First-principles data

Compound & Symmetry & Theory & Calculated density [g/cm^3] & Signed distance to the hull of all other phases (positive above) [meV/atom] & Cohesive energy per atom [eV/atom] & Electronic density of states at the Fermi level N(E$_{F}$) [per eV per atom] \\
\hline
Na$_{7}$InS$_{3}$ & I4/mmm & r²SCAN+rVV10 & 2.41 & 38 & 2.85 & 0.08 \\